Calculated properties

Compound  Functional  Remark  Result
Pm3̄m Ti₃AlN(110) on R3̄m BaGeF₆(011̄2)  r2SCAN+rVV10 with HSE06 band edges  this method failed a lab check: a barrier's change between two metals on one substrate  electron barrier 1.00 eV; hole barrier 7.55 eV
P4₁2₁2 Ti₅Si₄(100) on F4̄3m AlSb(110)  r2SCAN+rVV10 with HSE06 band edges  this method failed a lab check: a barrier's change between two metals on one substrate  electron barrier 1.19 eV; hole barrier 0.360 eV
C2/m TaSb₂(001) on Pm3̄m BaSnO₃(110)  r2SCAN+rVV10 with HSE06 band edges  this method failed a lab check: a barrier's change between two metals on one substrate  electron barrier -0.503 eV; hole barrier 3.09 eV
I4₁/amd YSi₂(001) on F4̄3m TiCoSb(110)  r2SCAN+rVV10 with HSE06 band edges  this method failed a lab check: a barrier's change between two metals on one substrate  electron barrier 0.635 eV; hole barrier 0.765 eV
film of Sc₀.₈Hf₀.₂O₁.₆ on 4H-SiC  r2SCAN with hybrid band edges  a learned potential made the glass; this method failed a lab check: barrier for electrons  electron barrier 0.547 eV
R3̄m Sb(011̄5) on P4₂/mnm GeO₂(100), lattice match 2  r2SCAN+rVV10 with HSE06 band edges  this method failed a lab check: a barrier's change between two metals on one substrate  electron barrier -0.134 eV; hole barrier 3.88 eV
Co(0001) on ZrSiO4(100) (zircon structure)  r2SCAN+rVV10 with HSE06 band edges  -  electron barrier 2.04 eV
film of Ta₀.₆Nd₀.₄O₂.₁ on 4H-SiC  r2SCAN with hybrid band edges  a learned potential made the glass; this method failed a lab check: barrier for electrons; 4f levels left out  electron barrier 0.501 eV
Fm3̄m Au(111) on R3c LiTaO₃(112̄0)  r2SCAN+rVV10 with HSE06 band edges  this method failed a lab check: a barrier's change between two metals on one substrate  electron barrier 1.65 eV; hole barrier 3.59 eV
ScSi/BP(110) metal-semiconductor junction  r2SCAN with HSE06 band edges  this method failed a lab check: a barrier's change between two contacts on one III–V crystal; this method failed a lab check: a barrier's change between two nitrides or other such compounds on Si or Ge  electron barrier 1.35 eV; hole barrier 0.597 eV
Pm-3m BaMoO3(100) on P4/nmm LaCuOSe(102)  r2SCAN+rVV10 with HSE06 band edges  this method failed a lab check: a barrier's change between two metals on one substrate  electron barrier 1.36 eV; hole barrier 1.26 eV
P3̄1m Ta₂N(101̄0) on P3₁21 AlPO₄(101̄0)  r2SCAN+rVV10 with HSE06 band edges  this method failed a lab check: a barrier's change between two metals on one substrate  electron barrier 0.420 eV; hole barrier 7.42 eV
P63/mcm Nb5N6(10-10) on Fm-3m SrSe(100), fit 2  r2SCAN+rVV10 with HSE06 band edges  this method failed a lab check: a barrier's change between two metals on one substrate  electron barrier 0.373 eV; hole barrier 2.57 eV
P63/mmc Ti3AlC2(0001) on F-43m GaAs(111)A, fit 2  r2SCAN+rVV10 with HSE06 band edges  this method failed a lab check: a barrier's change between two metals on one substrate  electron barrier 0.558 eV; hole barrier 0.748 eV
Im3̄m W(100) on Fm3̄m SrO(100)  r2SCAN+rVV10 with HSE06 band edges  this method failed a lab check: a barrier's change between two metals on one substrate  electron barrier 0.561 eV; hole barrier 4.21 eV
P6̄m2 NbN(101̄0) on P6₃mc BeO(112̄0)  r2SCAN+rVV10 with HSE06 band edges  this method failed a lab check: a barrier's change between two metals on one substrate  electron barrier 6.71 eV; hole barrier 2.89 eV
Pm3̄m CoAl(110) on Fm3̄m CaS(100), lattice match 2  r2SCAN+rVV10 with HSE06 band edges  this method failed a lab check: a barrier's change between two metals on one substrate  electron barrier 0.299 eV; hole barrier 3.10 eV
Os/BAs(110) metal-semiconductor junction  r2SCAN with HSE06 band edges  this method failed a lab check: a barrier's change between two contacts on one III–V crystal; this method failed a lab check: a barrier's change between two nitrides or other such compounds on Si or Ge  electron barrier 1.22 eV; hole barrier 0.543 eV
R3̄m PdCoO₂(011̄5) on Fm3̄m BaTe(100)  r2SCAN+rVV10 with HSE06 band edges  this method failed a lab check: a barrier's change between two metals on one substrate  electron barrier 0.882 eV; hole barrier 1.16 eV
RhGe on InGaAs2(110)  r2SCAN with HSE06 band edges  this method failed a lab check: a barrier's change between two contacts on one III–V crystal; this method failed a lab check: a barrier's change between two nitrides or other such compounds on Si or Ge  electron barrier -0.0893 eV; hole barrier 0.608 eV
TiAl/In₂AsP(001) metal-semiconductor junction  r2SCAN with HSE06 band edges  this method failed a lab check: a barrier's change between two contacts on one III–V crystal; this method failed a lab check: a barrier's change between two nitrides or other such compounds on Si or Ge  electron barrier -0.227 eV; hole barrier 0.978 eV
I4/m Ti₅Se₄(100) on Fm3̄m NaCl(100), lattice match 3  r2SCAN+rVV10 with HSE06 band edges  this method failed a lab check: a barrier's change between two metals on one substrate  electron barrier 2.12 eV; hole barrier 4.56 eV
NiSi₂/In₂AsP(110) metal-semiconductor junction  r2SCAN with HSE06 band edges  this method failed a lab check: a barrier's change between two contacts on one III–V crystal; this method failed a lab check: a barrier's change between two nitrides or other such compounds on Si or Ge  electron barrier -0.0975 eV; hole barrier 0.848 eV
P6̄m2 NbN(101̄0) on Fm3̄m MgO(100)  r2SCAN+rVV10 with HSE06 band edges  this method failed a lab check: a barrier's change between two metals on one substrate  electron barrier 4.01 eV; hole barrier 2.68 eV
Y(101̄0)/1L WSi₂N₄  r2SCAN+rVV10 with HSE06 band edges  this method failed a lab check: a barrier's change between two contacts, against spectra  electron barrier 0.0132 eV; hole barrier 2.68 eV
Fm3̄m Ni(110) on F4̄3m AlSb(110)  r2SCAN+rVV10 with HSE06 band edges  this method failed a lab check: a barrier's change between two metals on one substrate  electron barrier 1.00 eV; hole barrier 0.554 eV
1T-TaSe₂/1L SnSe  r2SCAN+rVV10 with HSE06 band edges  this method failed a lab check: a barrier's change between two contacts, against spectra  electron barrier 1.45 eV; hole barrier 0.0952 eV
P-6m2 ZrTe(11-20) on P21/c HfO2(10-1)  r2SCAN+rVV10 with HSE06 band edges  this method failed a lab check: a barrier's change between two metals on one substrate  electron barrier 1.44 eV; hole barrier 4.23 eV
P6₃/mmc Ti(0001) on Immm Li₂PdO₂(011)  r2SCAN+rVV10 with HSE06 band edges  this method failed a lab check: a barrier's change between two metals on one substrate  electron barrier 0.830 eV; hole barrier 2.42 eV
Fm-3m Au(111) on I41/a SrZnF4(101)  r2SCAN+rVV10 with HSE06 band edges  this method failed a lab check: a barrier's change between two metals on one substrate  electron barrier 3.61 eV; hole barrier 4.04 eV
Pt(001) on La2SiO5(100) (X1 oxyorthosilicate structure)  r2SCAN+rVV10 with HSE06 band edges  -  electron barrier 3.71 eV
VTe₂/1L GaTe  r2SCAN+rVV10 with HSE06 band edges  this method failed a lab check: a barrier's change between two contacts, against spectra  electron barrier 1.21 eV; hole barrier 0.908 eV